DFT results

SmIr3B2 (samarium iridium boride) in P6/mmm by r²SCAN → ρ × λ (worst axis) 25.1 ×10⁻¹⁶ Ω m²
CaAlGe in P63/mmc by r²SCAN → ρ × λ (worst axis) 68.6 ×10⁻¹⁶ Ω m²
PtGaSi in P4/nmm by r²SCAN → ρ × λ (worst axis) 15.5 ×10⁻¹⁶ Ω m²
Ni3CrSe2S2 in Cmm2 by r²SCAN → ρ × λ (worst axis) 28.2 ×10⁻¹⁶ Ω m², current spin polarization -38 %
intermetallic MnPd2Zn in I4/mmm by r²SCAN → ρ × λ (worst axis) 28.5 ×10⁻¹⁶ Ω m²
Nb5Ge3 (niobium germanide) in I4/mcm by r²SCAN → ρ × λ (worst axis) 19.1 ×10⁻¹⁶ Ω m²
CoRu4Ir in Amm2 by r²SCAN → ρ × λ (worst axis) 19.4 ×10⁻¹⁶ Ω m²
HfZr2In in P4/mmm by r²SCAN → ρ × λ (worst axis) 14.6 ×10⁻¹⁶ Ω m²